3C-SiC (space group F-43m, no. 216), substitutional Zn on the Si site, net spin 2 μB at charge 0 and 1 μB at charge -1; DD-r2SCAN + one-dimensional multiphonon theory with HSE06 coupling (remark: the carrier changes its orbital on the way; from an extrapolated curve; other routes probably dominate; such values missed their lab check badly, and real capture can be far faster); σ_p (direct multiphonon, 300 K, q = -1): 8.1e-17 cm²